First-principles data

## LiPt8Cu15 (Fmmm)
DFT-r2SCAN results
magnetic moment: 0.00 μB per atom

## monoclinic B6NpO12 (C2/c, no. 15), (001) surface plane
r²SCAN+rVV10 results
semilocal electron affinity: 5.87 eV
semilocal ionisation energy: 6.90 eV

## orthorhombic lead ruthenium oxide (Pb3Ru4O13) (Pmma, no. 51)
DFT-HSE06 results
calculated band gap: 0.05 eV

## monoclinic As4BeSi3Ta4 (Pm, no. 6)
DFT-r2SCAN results
volume: 15.7 Å³ per atom

## trigonal magnesium beryllium aluminum nitride (MgBe2Al2N4) (P-3m1, no. 164), neutral N vacancy (VN)
DFT-r2SCAN results
change of the net moment by a vacancy: 1 μB

## tetragonal copper magnesium aluminum telluride (CuMg2AlTe4) (I-42m, no. 121)
DFT-HSE06 results
calculated band gap: 2.54 eV

## triclinic Al4F30In4MgPb (P-1, no. 2)
r²SCAN+rVV10 results
shear modulus: 38 GPa
Young's modulus: 85 GPa

## orthorhombic Mo5O2S8 (Cmcm, no. 63)
DFT-r2SCAN results
formation energy: -1.17 eV per atom

## rhombohedral ErPt6Ga3 intermetallic (R-3c, no. 167)
DFT-r2SCAN results
remark: 4f moments left out
magnetic moment: 0.00 μB per atom

## beta-C2O4Rb2
DFT-r2SCAN results
magnetic moment: 0.00 μB per atom

## Zr4W3Re5 (R-3m), (01-12) surface
DFT-r2SCAN results
surface energy: 3.09 J/m²

## orthorhombic ScAu2Ga intermetallic (Amm2, no. 38), (001) surface plane
RPBE results
remark: on the first side of (001), next to Au, Ga and Sc
energy of H2's fragments side by side in RPBE: 0.24 eV

## hexagonal LaIr2Al9 intermetallic (P6/mmm, no. 191), (10-11) surface plane
DFT-r2SCAN results
surface energy: 1.17 J/m²

## BaCaSi2N4 (P21/c), (100) surface
band alignment in G0W0 (on r²SCAN's bands) results
ionisation energy by G0W0 at the most stable face: 2.59 eV
electron affinity by G0W0: -2.46 eV

## rhombohedral B2BaHfO6 (R-3c, no. 167)
an optimally tuned hybrid (PBE-based, with a spin-orbit correction) results
calculated excess of the least direct gap over the band gap, by the optimally tuned hybrid: 0.00 eV

## rhombohedral scandium indium nitride (Sc3In2N2) (R-3m, no. 166)
DFT-r2SCAN results
formation energy: -1.36 eV per atom

## orthorhombic BaGe2O5 (Cmce, no. 64), (001) surface plane
HSE06, as a correction to r²SCAN results
electron affinity by HSE06: 1.86 eV
ionisation energy by HSE06 at the most stable face: 5.82 eV

## tetragonal ClFN2Zn4 (I-42m, no. 121)
r²SCAN+rVV10 results
magnetic moment: 0.00 μB per atom

## tetragonal neodymium nickel silicide (NdNi2Si2) (I4/mmm, no. 139), (105) surface plane, treated as non-magnetic
DFT-r2SCAN results
surface energy: 1.59 J/m²

## NaSiBO4 (I-4)
DFT-r2SCAN results
bulk modulus: 103 GPa

## Cs3RbH2 (R-3m)
r²SCAN+rVV10 results
density: 2.69 g/cm³
energy above competing phases: 64 meV/atom
cohesive energy: 1.44 eV/atom
states at Fermi level: 0.41 per eV per atom

## low clinoferrosilite (FeO3Si)
r²SCAN+U results
calculated least direct gap: 2.69 eV

## tetragonal lithium copper gallium telluride (Li7CuGa8Te16) (P-4, no. 81)
DFT-r2SCAN results
density: 4.76 g/cm³
energy above competing phases: 5 meV/atom
cohesive energy: 3.00 eV/atom

## rhombohedral radium germanide (RaGe3) (R-3m, no. 166)
r²SCAN+rVV10 results
density: 6.69 g/cm³
energy above competing phases: 99 meV/atom
cohesive energy: 3.79 eV/atom
states at Fermi level: 0.08 per eV per atom

## orthorhombic scandium tungsten boride (ScW2B4) (Immm, no. 71)
DFT-r2SCAN results
calculated band gap: 0.00 eV

## monoclinic rubidium lanthanum gold sulfide (Rb3La2AuS4) (P2_1/m, no. 11)
DFT-HSE06 results
calculated least direct gap: 1.42 eV
calculated band gap with spin-orbit coupling: 1.32 eV

## VNi12CuZn2 (I4/mmm)
DFT-r2SCAN results
magnetic moment: 0.26 μB per atom

## tetragonal Ba2CsNb2O12RbZr2 (P-4m2, no. 115)
DFT-r2SCAN results
density: 6.14 g/cm³
energy above competing phases: 44 meV/atom
cohesive energy: 6.32 eV/atom

## InS (Pnnm), start: r²SCAN
GW (G0W0 from r²SCAN) results
calculated band gap: 2.36 eV
measured: band gap 1.9 eV (orthorhombic)

## tetragonal DyAu2Al2 intermetallic (P4/nmm, no. 129)
DFT-r2SCAN results
volume: 19.4 Å³ per atom

## tetragonal CuGaGe2P4 (I-4, no. 82)
r²SCAN+rVV10 results
magnetic moment: 0.00 μB per atom

## orthorhombic CuHfRbS2Se (Cmcm, no. 63)
DFT-r2SCAN results
magnetic moment: 0.00 μB per atom